## BaPtN in P4_2/mmc, gold substitutional on platinum, site fraction 1/8
SCAN results
remark: doubtful: it includes the strain energy of another functional's geometry
substitution energy E_sub: 1.24 eV

## Pb4SnSeTe4 in R-3m, indium substitutional on tin, site fraction 1/4
optPBE-vdW results
remark: doubtful: it includes the strain energy of another functional's geometry
substitution energy E_sub: 0.27 eV

## ZrCo4Au in F-43m, iridium substitutional on cobalt, site fraction 1/16
r2SCAN+rVV10 results
substitution energy E_sub: -0.43 eV

## montroydite (mercuric oxide) in Pnma, cobalt substitutional on mercury, site fraction 1/16
hybrid DFT (HSE06) results
remark: doubtful: it includes the strain energy of another functional's geometry
substitution energy E_sub: -1.54 eV

## ordered SnSe0.25Te0.75 in Cmmm, bromine substitutional on selenium, site fraction 1/4
DFT (LDA) results
remark: doubtful: it includes the strain energy of another functional's geometry
substitution energy E_sub: -0.13 eV

## ZnIn2S2Se2 in P1, nickel substitutional on zinc, site fraction 1/5
DFT (r2SCAN) results
substitution energy E_sub: 1.41 eV

## Ag7Al3 in P-1, lead substitutional on aluminum (next to 12 Ag), site fraction 1/9
hybrid DFT (HSE06) results
substitution energy E_sub: 0.70 eV

## As2O3 (arsenic trioxide) in C2, tin substitutional on arsenic, site fraction 1/12
HSE06+D3(BJ) results
substitution energy E_sub: 0.91 eV

## Ta5Nb2MoC8 in C2/m, vanadium substitutional on niobium, site fraction 1/4
MACE-MPA-0 (machine-learned potential) results
substitution energy E_sub: 0.20 eV

## Nb2Pd in P4/nmm, Hf substituting for Nb (next to 13 Nb and 1 Pd), 1 in 16
PET-OMat-S (machine-learned potential) results
substitution energy E_sub: 0.21 eV

## CaAgZn4 in F-43m, zirconium substitutional on calcium, site fraction 1/4
PET-OMat-S (machine-learned potential) results
substitution energy E_sub: 0.41 eV

## AgGaP2Se6 in P-31c, Ge substituting for Ga, 1 in 4
SevenNet-l3i5+D3(BJ) (machine-learned potential) results
substitution energy E_sub: 0.81 eV